DFT results

HSE gives a normal near-interface Ge-Ge bond with H introduced at the site in model 2 of the GeO₂/Ge(001) stack (0.0 Å into the Ge from interface 1) (remark: one site in one model; shallow levels aren't counted; the passivant doesn't stay bonded at the defect) a stable charge q for E_V ≤ E_F ≤ E_C of Ge of 1 e.